1. (112) surface of tetragonal (P42/nmc) HfO2, indexed on the primitive cell, bare, lowest termination found: r²SCAN+rVV10 (remark: not checked against measurements) surface energy 2.06 J/m²
2. (-201) surface of θ (C2/m) Al2O3, with water at a chemical potential of -1.0 eV from a free molecule's energy at 0 K, lowest termination found: r²SCAN+rVV10 (remark: not checked against measurements) surface energy 1.63 J/m², water coverage 0 H2O per nm²
3. monoclinic Hf₀.₅Zr₀.₅O₂ (P21/c) (100) surface, bare, lowest termination found: r²SCAN+rVV10 (remark: not checked against measurements) surface energy 2.06 J/m²
4. (111) surface of non-polar orthorhombic (Pbcn) ZrO2, bare, lowest termination found: r²SCAN+rVV10 (remark: not checked against measurements; the Pbcn crystal isn't quite a minimum) surface energy 1.54 J/m²